When Ag2 S1 Si1 Te2 (Cmc21, No. 36) is calculated with r2SCAN meta-GGA, the V/N is 26.9 Å³/atom.
When InGa2As2Sb (I-4m2) is calculated with DFT (PBEsol), the V/N is 26.4 Å³/atom.